Calculated properties

The recoil ejection of AlF from the surface of F-modified Al(110) (13.3 F nm⁻² added to the bare surface) (outward normal recoil on the AlF moiety as a whole, bridging ligands shared with neighbours included, surface coordination 1 Al-Al/5 Al-F/1 F-Al, Al 2.37 Å down from the highest atom, 0.90 nm² surface cell, 0 K) was studied in r2SCAN meta-GGA, where its mean Bader charge on the bonded Al neighbors before the kick equals 2.54 e and its mean Bader charge on the bonded F neighbors before the kick equals -0.90 e.